First-principles data

Co2Pt5Ni3 (space group C2/m), +1.6% (001) biaxial strain
functional: optB88-vdW
density of states within about 0.2 eV of the Fermi level: 1.283 states/eV per atom
spin polarisation near the Fermi level: -57.94 %
largest spin moment on one atom: 1.855 μB

BaCuZn3 (space group Pm-3m)
functional: LAK
density of states within about 0.2 eV of the Fermi level: 0.557 states/eV per atom

TiSnTaSe6 (space group P3m1)
functional: optB88-vdW
density of states within about 0.2 eV of the Fermi level: 0.341 states/eV per atom

Hg2Be2S3Te (space group P4mm)
functional: DFT-r2SCAN
density of states within about 0.2 eV of the Fermi level: 0.290 states/eV per atom

Pd5AuBi4 (space group Immm), sheared by +0.75% between the [010] and [001] axes
functional: DFT-r2SCAN
density of states within about 0.2 eV of the Fermi level: 0.444 states/eV per atom
energy relative to the unstrained cell: 0.054 meV/atom
shear stress: 0.106 GPa

1T-PtSe2 (space group P-3m1)
functional: vdW-DF2
density of states within about 0.2 eV of the Fermi level: 0.152 states/eV per atom
mean Fermi velocity: 3.338 10⁵ m/s

FeCo3Ge (space group Cmcm), at 6 GPa
functional: vdW-DF2
density of states within about 0.2 eV of the Fermi level: 0.767 states/eV per atom
spin polarisation near the Fermi level: -38.73 %
largest spin moment on one atom: 2.598 μB

RhAg2Cu3 (space group P3m1)
functional: MS-PBEl
density of states within about 0.2 eV of the Fermi level: 0.634 states/eV per atom

SrAg2Si2 (space group I4/mmm), -2% (001) biaxial strain
functional: DFT (LDA)
density of states within about 0.2 eV of the Fermi level: 0.286 states/eV per atom

C40 VSi2 (space group P6222)
functional: DFT-r2SCAN
density of states within about 0.2 eV of the Fermi level: 0.545 states/eV per atom

HfN (space group P-62m), +1.5% (0001) biaxial strain
functional: SOGGA
density of states within about 0.2 eV of the Fermi level: 0.630 states/eV per atom
energy relative to the unstrained cell: 8.127 meV/atom
mean in-plane stress, positive in tension: 7.029 GPa

Pt5Cu3 (space group Cmmm)
functional: DFT (LDA)
density of states within about 0.2 eV of the Fermi level: 0.855 states/eV per atom

Ti2Mo2Ru (space group I4/mmm), -1.2% uniaxial strain along [100]
functional: mBEEF
density of states within about 0.2 eV of the Fermi level: 0.463 states/eV per atom
energy relative to the unstrained cell: 3.208 meV/atom
uniaxial stress, positive in tension: -4.628 GPa

W2TaSe4Te2 (space group P3m1), lattice fixed to that of W2VSe4Te2
functional: r²SCAN+rVV10
density of states within about 0.2 eV of the Fermi level: 0.533 states/eV per atom

TmIn3 (space group Pm-3m)
functional: PBEsol+U
density of states within about 0.2 eV of the Fermi level: 2.228 states/eV per atom
mean Fermi velocity: 1.928 10⁵ m/s
spin polarisation near the Fermi level: -81.52 %
largest spin moment on one atom: 1.254 μB

CoCu (space group P-3m1)
functional: DFT (LDA)
density of states within about 0.2 eV of the Fermi level: 0.763 states/eV per atom
spin polarisation near the Fermi level: -52.35 %
largest spin moment on one atom: 1.585 μB
magnetocrystalline anisotropy (positive for an easy axis): 0.023 meV/atom
magnetocrystalline anisotropy per volume (positive for an easy axis): 0.353 MJ/m³
orbital moment of the most magnetic element: 0.077 μB